HSE06-D3(BJ)//r2SCAN+rVV10 with a ωB97M-V cluster correction predicts that the etch step (*O)3Si(OH) + H2O(g) → (*O)2Si(OH)2 + *OH (H2O breaking the Si-O back bond) on TMS-functionalized amorphous SiO2 with 2.1 O-TMS groups/nm² and 2.1 OH groups/nm² (at the Si that starts bonded to O at 1.60, O at 1.61, O at 1.62 and O at 1.65 Å, whose 1.65 Å bond breaks, 1.45 nm² cell) (remark: r2SCAN+rVV10 missed its lab check on barriers; a higher saddle may lie on the way; one patch of a glass that a learned potential made; one site of one small amorphous model) has a forward barrier from the adsorbed state of 1.54 eV, a barrier height relative to the separated reactants of 1.07 eV and a reverse barrier height of 1.12 eV.